DFT results

[r2SCAN] Ni2RuW in #139: room-temperature resistivity = 38.3 μΩ cm